Simulation summary

crystal	symmetry	theory	remark	energy of mixing from HfTiO4 and HfZrO4 in the P21 structure [meV/atom]
Hf2ZrTiO8	P1	r2SCAN+rVV10	doubtful: it includes the strain energy of another functional's geometry	2.243